DFT-LDA gives TaVSi4 in C222 a density of states within about 0.4 eV of the Fermi level of 0.381 states/eV per atom and an energy relative to the P2 order of -2.209 meV/atom.
HSE06@PBE predicts that SrH2 in Fm-3m, cubic has a calculated band gap of 1.82 eV.
r²SCAN gives AgAsO2 in P4mm, tetragonal (cell parameters taken from AgSbO2) (remark: doubtful) a density of states within about 0.2 eV of the Fermi level of 0.093 states/eV per atom.
GGA-PBEsol predicts that MgSe2O5 in C2/c, monoclinic has a formation energy of -1.41 eV per atom.
GGA-PBE gives Y2Fe5Ni5 in Amm2, orthorhombic a formation energy of -0.19 eV per atom.
revTPSS predicts that TiNbCrN3 in P3m1, trigonal has a density of states within about 0.2 eV of the Fermi level of 0.353 states/eV per atom, a spin polarisation near the Fermi level of -14.14 % and a largest spin moment on one atom of 2.458 μB.
PET-MAD-S 1.6 (machine-learned potential) predicts that Cs2Pb2Cl3I3 in P-4m2, tetragonal has a formation energy of -1.51 eV per atom.
GGA-PBEsol gives Li2NiIn in F-43m, cubic a density of states within about 0.2 eV of the Fermi level of 0.460 states/eV per atom and a mean Fermi velocity of 6.853 10⁵ m/s.